First-principles data

clean (0001) facet of Ru, tetrakis(dimethylamido)hafnium adsorbed on a full inhibitor layer of chlorotrimethylsilane (bound by SiMe3Cl → SiC3H8Cl* + ½ H2; 2.5 per nm²), less one molecule per cell,, 1.57 nm² supercell
functional: r²SCAN+rVV10
remark: the inhibitors move aside, over an unknown barrier
shortest N–Ru distance between the molecule and the surface (N in the molecule, Ru in the surface): 2.15 Å
shortest Hf–Ru distance between the molecule and the surface (Hf in the molecule, Ru in the surface): 2.87 Å
Hf height of the precursor above the pristine layer's top heavy atom: -2.0 Å
total Bader charge of the adsorbed molecule: 0.14 e

amorphous HfO2 surface bearing 6.7 OH groups per nm², reaction C2H5S2* → C2H4S + S* + H* at a full inhibitor layer of 1,2-ethanedithiol (bound by ethanedithiol + OH* → C2H5S2* + H2O; 3.3 per nm²), 1.19 nm² supercell
functional: transition-state theory on HSE06-D3(BJ)//r²SCAN+rVV10
remark: r2SCAN+rVV10 missed its lab check on layers' densities and losses; one patch of a glass that a learned potential made; with estimated vibrations
common logarithm of the forward-reaction rate coefficient in s⁻¹ at 250 °C: -7.3

amorphous Al2O3 surface bearing 7.2 OH groups per nm², reaction O-H* + MoCl5 → O-MoCl4* + HCl at a full inhibitor layer of octylphosphonic acid (bound by OctPO3H2 → OctPO3H2*; 4.5 per nm²), lateral cell area 1.11 nm², under 10 Pa of gas
functional: transition-state theory on rev-vdW-DF2//r²SCAN+rVV10
remark: not checked against measurements; from a constrained structure, not a true saddle; one patch of a glass that a learned potential made; the final products' energy is unknown; the reference layer relaxed to a lower form; the slab has a lower form; with estimated vibrations
log10 of the net rate per site in s⁻¹ at 250 °C, for this reaction in the absence of competing ones: -49.5
log10 of the net rate per site in s⁻¹ at 400 °C, for this reaction in the absence of competing ones: -39.0
log10 of the net rate per site in s⁻¹ at 550 °C, for this reaction in the absence of competing ones: -32.3

clean (110) facet of W, reaction Mo(PhEt)2 → C16H19Mo* + H* (by C-H scission; Mo(PhEt)2 = bis(ethylbenzene)molybdenum) at a full inhibitor layer of aniline (bound by aniline → C6H6N* + ½ H2; 2.7 per nm²), less one molecule per cell,, 1.48 nm² supercell
functional: rev-vdW-DF2//r²SCAN+rVV10
remark: not checked against measurements; a structure isn't fully relaxed
transition-state energy referenced to the reactants at infinite separation: -0.51 eV
ΔETS, inhibited minus uninhibited surface, each at its best site: 2.74 eV
E(adsorbed products) − E(separated reactants): -1.45 eV

amorphous SiO2 with 4.1 OH per nm², reaction [C7H5O2]* + Ru(EtCp)2 → EtCp* + [C7H5O2]Ru(EtCp) (Ru(EtCp)2 = bis(ethylcyclopentadienyl)ruthenium) at a full inhibitor layer of benzoic acid (bound by PhCOOH + OH* → C7H5O2* + H2O; 3.4 per nm²), 1.45 nm² cell
functional: rev-vdW-DF2//r²SCAN+rVV10
remark: not checked against measurements; from a constrained structure, not a true saddle; one patch of a glass that a learned potential made; the slab has a lower form
transition-state energy referenced to the reactants at infinite separation: 4.72 eV
energy barrier with respect to the adsorbed state: 5.41 eV

amorphous MoO3 with 4.1 OH per nm² (a model of molybdenum's native oxide), carrying the product of MoOCl4 → MoOCl3* + Cl*, reaction MoOCl3* + H2 → MoHOCl2* + HCl, lateral cell area 1.46 nm², under 10 Pa of gas
functional: transition-state theory on rev-vdW-DF2//r²SCAN+rVV10
remark: not checked against measurements; a higher saddle may lie on the way; a lower path may exist; one patch of a glass that a learned potential made; the precursor's own reaction is doubtful
log10 of the net rate per site in s⁻¹ at 150 °C, for this reaction in the absence of competing ones: -14.1
log10 of the net rate per site in s⁻¹ at 250 °C, for this reaction in the absence of competing ones: -10.9
log10 of the net rate per site in s⁻¹ at 350 °C, for this reaction in the absence of competing ones: -8.8
log10 of the net rate per site in s⁻¹ at 450 °C, for this reaction in the absence of competing ones: -7.2

TiN (100), bare, reaction Ru(tmm)(CO)3 → Ru(tmm)(CO)2* + CO* (Ru(tmm)(CO)3 = tricarbonyl(trimethylenemethane)ruthenium) at a full inhibitor layer of butylsilane (bound by SiH3(nBu) → SiC4H11* + ½ H2; 5.6 per nm²), less one molecule per cell,, lateral cell area 1.78 nm², under 10 Pa of gas
functional: transition-state theory on rev-vdW-DF2//r²SCAN+rVV10
remark: not checked against measurements; an unconfirmed saddle; with estimated vibrations
Arrhenius Ea of the reaction from the adsorbed state at 250 °C: 1.88 eV
log10 of the forward rate constant from the adsorbed state (s⁻¹) at 250 °C: -6.8
log10 of the backward rate constant (s⁻¹) at 250 °C: 9.5
log10(r_fwd / s⁻¹) per site at 250 °C, reverse reaction neglected: -16.7

bare Cu(111), reaction Ru(tmm)(CO)3 → Ru(tmm)(CO)2* + CO* (Ru(tmm)(CO)3 = tricarbonyl(trimethylenemethane)ruthenium), 0.88 nm² cell
functional: optB88-vdW//r²SCAN+rVV10
remark: not checked against measurements
E(adsorbed products) − E(separated reactants): -1.12 eV

amorphous Si3N4 with 4.3 NH2 and 4.3 NH per nm², carrying the product of N-H* + MoCp2H2 → N-MoH2(C5H5)* + CpH, reaction MoH2(C5H5)* + H2 → MoH3(C5H5)* + H* (with that H on an atom that held the fragment), 1.16 nm² supercell
functional: HSE06-D3(BJ)//r²SCAN+rVV10
remark: not checked against measurements; includes a rearrangement of the surface; its edge-sharing tetrahedra may be unusually reactive; one patch of a glass that a learned potential made; the slab has a lower form
energy barrier with respect to the adsorbed state: 0.73 eV